DFT results

Calculations on the recoil ejection of GeCl3 from the surface of initially bare Ge(100), with buckled dimers (p(2×2)), then modified (added Cl: 9.4 per nm²) (kick along the outward normal to the group GeCl3 as a whole, which has 1 Ge-Ge bond to the surface and whose Ge lies 1.39 Å below the highest atom, 1.28 nm² cell at 0 K) with PBEsol on r2SCAN geometries (remark: the same calculation in r2SCAN missed its lab check on differences between elements' cohesive energies) yield a frozen-geometry removal energy E_rem of neutral GeCl3 of 2.14 eV.
Calculations on MgZnO2 (space group 26, Pmc2₁) with an W concentration of 6.6×10²⁰ cm⁻³ on Mg sites (3.12% of them) (ordered alloy, periodic array of neutral dopants, at the undoped r2SCAN lattice, site symmetry m, no spin-orbit coupling) with TASK on r2SCAN geometries (remark: the same calculation in HSE06 missed its lab check; another form is close in energy, and other methods may prefer it) yield a Fermi energy referenced to the VBM of 4.371 eV, an energy upshift ΔE of the fundamental absorption edge of 0.592 eV, an electron conductivity effective mass of 0.504 m0 and an unscreened Drude plasma energy of 1.35 eV.